Simulation summary

## Ba1 Ca1 Ge1 S4 (P2_1/m, monoclinic)
r²SCAN results
lattice parameter a: 6.654 Å
length of lattice vector b: 6.760 Å
cell parameter along the c axis: 8.395 Å

## Sc4PtCu2Al (R-3m), Ni substituting for Cu, 1 in 8
r²SCAN results
lattice parameter a: 4.631 Å
cell parameter along the c axis: 22.92 Å
mean dopant-site bond length (CN = 14): 3.029 Å
relative change in mean atomic volume: -0.430 %

## Mg3AuN (Pm-3m)
r²SCAN results
lattice parameter a: 4.227 Å

## Mg3SSe2 (Cc), Cl substituting for S, 1 in 6
r²SCAN results
lattice parameter a: 7.168 Å
length of lattice vector b: 12.42 Å
cell parameter along the c axis: 7.168 Å
mean dopant-site bond length (CN = 4): 2.650 Å
relative change in mean atomic volume: 0.575 %

## Y10Ga3Bi3 (P-62m), Sc substituting for Y (next to 3 Bi, 2 Ga and 10 Y), 1 in 20
r²SCAN results
lattice parameter a: 8.807 Å
cell parameter along the c axis: 6.579 Å
mean dopant-site bond length (CN = 15): 3.626 Å
relative change in mean atomic volume: -0.841 %

## VRh3 (Pm-3m), Ce substituting for V, 1 in 8
r²SCAN results
lattice parameter a: 3.812 Å
mean dopant-site bond length (CN = 12): 2.796 Å
relative change in mean atomic volume: 2.671 %

## Ni6 Pd1 W1 (P4/mmm, tetragonal)
GGA-PBEsol results
lattice parameter a: 3.587 Å
cell parameter along the c axis: 7.150 Å

## Ag1 Al7 Ca2 (P-4m2, tetragonal)
r²SCAN results
lattice parameter a: 4.261 Å
cell parameter along the c axis: 11.42 Å

## UCd2O5 (C2/c), Se substituting for O (site 2 of 3), 1 in 20
GGA-PBEsol results
lattice parameter a: 11.56 Å
length of lattice vector b: 5.590 Å
cell parameter along the c axis: 7.959 Å
mean dopant-site bond length (CN = 3): 2.628 Å
relative change in mean atomic volume: 2.731 %

## Sn1 Ti3 (Pm-3m, cubic), Zn on the Sn site (ZnSn), 1/8 substitution
r²SCAN results
lattice parameter a: 4.135 Å
mean dopant-site bond length (CN = 12): 2.873 Å
relative change in mean atomic volume: -1.404 %

## C1 N1 Nb1 Ta1 (P3m1, trigonal)
r²SCAN results
lattice parameter a: 3.026 Å
cell parameter along the c axis: 16.46 Å

## orthorhombic MgSiN2 (Pna21), Y substituting for Mg, 1 in 8
HSE results
lattice parameter a: 5.303 Å
length of lattice vector b: 6.544 Å
cell parameter along the c axis: 5.005 Å
mean dopant-site bond length (CN = 4): 2.305 Å
relative change in mean atomic volume: 2.695 %

## Al1 In2 N6 Sc3 (Pmm2, orthorhombic), Zr on the Sc site (ZrSc) (site 2 of 3), 1/12 substitution
r²SCAN results
lattice parameter a: 3.165 Å
length of lattice vector b: 4.520 Å
cell parameter along the c axis: 9.543 Å
mean dopant-site bond length (CN = 6): 2.219 Å
relative change in mean atomic volume: 0.402 %

## chalcopyrite magnesium germanium phosphide, Pb on the Ge site (PbGe), 12.5% Pb-doped
HSE results
lattice parameter a: 5.785 Å
cell parameter along the c axis: 10.76 Å
mean dopant-site bond length (CN = 4): 2.570 Å
relative change in mean atomic volume: 2.211 %

## Mo5 N8 V3 (P-6m2, hexagonal), Ti on the vanadium site (Ti_V) (site 1 of 2), 16.7% Ti-doped
r²SCAN results
lattice parameter a: 2.828 Å
cell parameter along the c axis: 22.10 Å
mean dopant-site bond length (CN = 6): 2.137 Å
relative change in mean atomic volume: 0.948 %

## Mg6 Ti1 Y1 (P4/mmm, tetragonal)
r²SCAN results
lattice parameter a: 6.528 Å
cell parameter along the c axis: 4.337 Å